Simulation summary

| Formula | Symmetry | Functional | Result |
|---|---|---|---|
| HgCdS2 | Pnma | r²SCAN+rVV10 | b-axis hole mass m$_h$,b 0.29 mₑ; effective mass of holes in the c direction 1.4 mₑ; m*$_h$,a 4.9 mₑ |
| InPuBr$_4$ (indium plutonium bromide) | C2/c | r²SCAN+rVV10 | m$_h$* (16° from c*) 31 mₑ |
| Ca$_4$PS$_2$Br | P2/m | r²SCAN | b-axis hole mass m$_h$,b 0.27 mₑ; m$_h$* at 7° from [101] 2.1 mₑ; m$_h$* at 7° from [10$\bar{1}$] 3.7 mₑ |
| TlSbO$_3$ | P$\bar{3}$1c | r²SCAN+rVV10 | basal-plane hole effective mass 0.97 mₑ; effective mass of holes in the c direction 0.65 mₑ |
| Na$_3$Mn$_2$PuO$_6$ (sodium manganese plutonium oxide) | C2/m | r²SCAN+U | hole effective mass at 2° from the a axis 5.7 mₑ; b-axis hole mass m$_h$,b 6.8 mₑ; m$_h$* (2° from c*) 46 mₑ |
| SmTaO4 | P2/c | r²SCAN | hole mass 41° off the c-axis 1.2 mₑ; b-axis hole mass m$_h$,b 3.0 mₑ; effective mass of holes at 41° to the bc-plane normal 3.8 mₑ |
| HgMn(SCN)$_4$ | I$\bar{4}$ | r²SCAN | basal-plane hole effective mass 14 mₑ; effective mass of holes in the c direction 5.0 mₑ |
| La5C2I9 | P-1 | r²SCAN+rVV10 | hole mass 8° off the c-axis 1.6 mₑ; hole effective mass at 3° from the b axis 5.5 mₑ |
| Bi2InS4F | C2/m | r²SCAN | hole mass 16° off the c-axis 0.85 mₑ; b-axis hole mass m$_h$,b 1.0 mₑ; effective mass of holes at 16° to the bc-plane normal 4.3 mₑ |
| CsKPbO$_3$ (cesium potassium lead oxide) | C2/c | r²SCAN | effective mass of holes in the c direction 1.1 mₑ; hole effective mass perpendicular to the bc plane 33 mₑ; b-axis hole mass m$_h$,b 39 mₑ |
| K$_3$LiNp$_2$Te$_6$ (potassium lithium neptunium telluride) | C2/m | r²SCAN+rVV10 | b-axis hole mass m$_h$,b 5.9 mₑ; hole effective mass at 8° from the a axis 6.6 mₑ; m$_h$* (8° from c*) 18 mₑ |
| EuYGe$_2$O$_7$ | C2 | r²SCAN | b-axis hole mass m$_h$,b 4.5 mₑ; [101] hole mass 7.8 mₑ; m$_h$* at 22° from [10$\bar{1}$] 18 mₑ |
| Cu$_2$BeGeS$_4$ | I$\bar{4}$2m | r²SCAN | basal-plane hole effective mass 0.75 mₑ; effective mass of holes in the c direction 0.72 mₑ |
| La10MgTi7O30 | P3 | r²SCAN | basal-plane hole effective mass 2.8 mₑ |
| K2TbTmS4 | P2/m | r²SCAN+rVV10 | b-axis hole mass m$_h$,b 0.61 mₑ; m*$_h$,a 0.61 mₑ; hole effective mass m$_h$* normal to the (001) plane 3.7 mₑ |
| Ge$_2$Ta$_2$O$_7$ | Cmc2$_1$ | r²SCAN | m*$_h$,a 1.2 mₑ; effective mass of holes in the c direction 3.0 mₑ; b-axis hole mass m$_h$,b 29 mₑ |
| Tl$_2$MnHf$_2$Se$_6$ (thallium manganese hafnium selenide) | C2/m | r²SCAN+rVV10 | m$_h$* at 10° from [101] 0.28 mₑ; hole effective mass at 20° from the a axis 1.5 mₑ; b-axis hole mass m$_h$,b 3.0 mₑ |
| ZnMnCr$_2$F$_8$ (zinc manganese chromium fluoride) | C2/m | r²SCAN+U | b-axis hole mass m$_h$,b 28 mₑ; m$_h$* at 20° from [10$\bar{1}$] 42 mₑ |
| LiRaGaF6 | P312 | r²SCAN | basal-plane hole effective mass 4.4 mₑ; effective mass of holes in the c direction 3.9 mₑ |
| Rb$_2$AgCl$_7$ (rubidium silver chloride) | C2/m | r²SCAN+rVV10 | m$_h$* at 20° from [101] 1.1 mₑ; [10$\bar{1}$] hole mass 2.8 mₑ; b-axis hole mass m$_h$,b 5.1 mₑ |
| KAg$_2$ZnF$_5$ (potassium silver zinc fluoride) | Immm | r²SCAN | b-axis hole mass m$_h$,b 1.9 mₑ; m*$_h$,a 12 mₑ; effective mass of holes in the c direction 20 mₑ |
| C$_{11}$H$_{19}$N$_4$O$_4$P | P$\bar{1}$ | r²SCAN+rVV10 | m$_h$* (14° from c*) 28 mₑ |
| C$_2$H$_8$Li$_2$N$_8$O$_8$ | C2/c | r²SCAN+rVV10 | m$_h$* at 4° from [10$\bar{1}$] 0.52 mₑ; effective mass of holes at 30° to the bc-plane normal 2.3 mₑ |
| EuTiSiO$_5$ | C2/c | r²SCAN | effective mass of holes at 7° to the bc-plane normal 9.3 mₑ |
| KBrF$_6$ | R$\bar{3}$m | r²SCAN | basal-plane hole effective mass 5.4 mₑ; effective mass of holes in the c direction 2.1 mₑ |
| C$_4$O$_8$N$_8$Cl$_4$ | P2$_1$/c | r²SCAN+rVV10 | hole effective mass at 2° from the a axis 2.2 mₑ; m$_h$* (2° from c*) 46 mₑ |
| BiAlP2O8 | C2/m, No. 12 | r²SCAN | b-axis hole mass m$_h$,b 1.2 mₑ; m$_h$* at 18° from [10$\bar{1}$] 2.2 mₑ; m$_h$* (22° from c*) 11 mₑ |
| Zn$_3$O(SO$_4$)$_2$ | Cmcm | r²SCAN | effective mass of holes in the c direction 1.7 mₑ; m*$_h$,a 2.3 mₑ; b-axis hole mass m$_h$,b 6.0 mₑ |
| Ba$_2$TiTe$_4$ (barium titanium telluride) | P2$_1$/m | r²SCAN+rVV10 | b-axis hole mass m$_h$,b 0.31 mₑ; m$_h$* at 19° from [10$\bar{1}$] 1.5 mₑ; m$_h$* at 3° from [101] 6.5 mₑ |
| Sr2Ti2O5 | Cc | r²SCAN+U | m$_h$* at 14° from [10$\bar{1}$] 3.7 mₑ; b-axis hole mass m$_h$,b 7.0 mₑ; m$_h$* (29° from c*) 10 mₑ |
| Fr2PdH4 | P42/mnm | r²SCAN+rVV10 | basal-plane hole effective mass 12 mₑ; effective mass of holes in the c direction 5.2 mₑ |
| Ba2Ag2ZnO2Se2 | I4/mmm | r²SCAN | basal-plane hole effective mass 0.58 mₑ; effective mass of holes in the c direction 3.2 mₑ |